Computed values

Calculations on an N dangling bond (backed by two Si) with S in place of the N near the interface of SiO2 on Si3N4 (4.4 Å deep in a-Si₃N₄, measured from interface 1) with HSE06 (remark: one site in one model; shallow levels aren't counted) yield a q(EF = E_VBM), a-Si₃N₄ of 2 e and a defect charge state with the Fermi level at the conduction band edge of amorphous Si₃N₄ of 0.00 e.
With HISS, we obtain for interstitial O near the interface of Si2N2O on Si(001) (3.8 Å into the Si from interface 2, bonded to 2 Si at charge 0) (remark: one site in one model; shallow levels aren't counted) a stable defect charge state q from VBM to CBM of Si of 0.00 e.
Calculations on the reaction O-H* + Si2Cl6 → O-Si(SiCl3)Cl2* + HCl (first ligand exchange; SiCl3 = trichlorosilyl) on chlorinated α-Al₂O₃(0001) with 5.1 terminal Cl and 5.1 bridging OH per nm² (slab area 1.37 nm² per cell) with transition-state theory on RPBE//r2SCAN+rVV10 (remark: r2SCAN+rVV10 missed its lab check on barriers) yield a log10 of the barrier-crossing rate in s⁻¹ per vacant site from the gas phase at 100 °C and 1 Torr of -61.0, a log10 of the barrier-crossing rate in s⁻¹ per vacant site from the gas phase at 200 °C and 1 Torr of -48.2, a log10 of the barrier-crossing rate in s⁻¹ per vacant site from the gas phase at 300 °C and 1 Torr of -39.9 and a log10 of the barrier-crossing rate in s⁻¹ per vacant site from the gas phase at 400 °C and 1 Torr of -34.0.
With optB88-vdW on rev-vdW-DF2 geometries, we obtain for an ordered monolayer of the phosphonic acid C6H6F9O3P (R-PO(OH)2 → RPO3H* + ½ H2, R = 1H,1H,2H,2H-perfluorohexyl) on bare Ru(0001) (2.27 molecules per nm², 1 per cell) (remark: not checked against measurements) a SAM formation energy per molecule vs the unfunctionalized surface and gas-phase precursor (negative if exothermic) of -2.27 eV.